Calculated properties

PBEsol on r2SCAN+rVV10 geometries gives a slab model of the orthorhombic Pca21 HfO₂ (010) surface (free-standing, 6 cation layers) (polar axis c, 2×1 cell, bare, doped with 1 Al for Hf and 1 interstitial H per 53 Å² cell, dopants in the middle layers) (remark: not checked against measurements) a solution energy (corundum and H₂O consumed, monoclinic HfO₂ formed) of 0.297 eV per Al.
r2SCAN on HSE06 geometries predicts that the barium-titanium pair (BaHf–TiHf) in monoclinic HfO₂ (P2₁/c) (charge -1, spin 1/2, about C1 symmetry, nucleus: Hf with 7 O at 2.04 to 2.20 Å, 2.15 Å from the atom with the most spin) (remark: this charge is never the stable one; the isotropic part lacks core polarization) has an isotropic hyperfine coupling constant of ¹⁷⁷Hf of -11.2 MHz and an axial part (A∥ − A_iso)/2 of the ¹⁷⁷Hf hyperfine tensor of -0.59 MHz.
DFT-r2SCAN gives N on Si's site near the interface of pseudomorphic Si0.75Ge0.25 on Si(001) (7.2 Å into the Si from interface 1, at a site bonded to 4 Si) (remark: one site in one model; the same calculation in HSE06 missed its lab check) an effective correlation energy U for defect charge q = 0 of 0.49 eV.
rev-vdW-DF2 predicts that the band of the symmetric N-H stretch of NH2 bonded to Hf (2 modes per cell) at the reacting site after the step N-Hf(NH2)(NMe2)2* + NH3 → N-Hf(NH2)2(NMe2)* + HNMe2 (earlier: Hf(NMe2)4 binds at N-H and loses NMe2 as HNMe2, then NH3 replaces the grafted group's NMe2 with NH2, releasing HNMe2) on (0001) face of beta-Si₃N₄ carrying 6.0 NH₂ sites and 6.0 NH sites per nm² (1.5 nm² cell) (remark: such values missed their lab check in r2SCAN+rVV10; the product may have lower forms) has an intensity-weighted band center in the harmonic approximation of 3403 cm^-1.